Ge7S5Se2 (space group C2/m, No. 12); DFT-r2SCAN; cell volume per atom 20 Å3/atom